HfSiO4 [I41/amd], Sb on Hf's site, charge 0, spin 1/2, about D2d symmetry, nucleus: Sb with 8 O at 2.15 to 2.32 Å, part of the defect and with the most spin; PBEsol on HSE06 geometries (remark: this charge is never the stable one); CQ(¹²¹Sb): -44.5 MHz; ∫(ρ↑ − ρ↓) dV over the atom's Voronoi cell: 0.319 electrons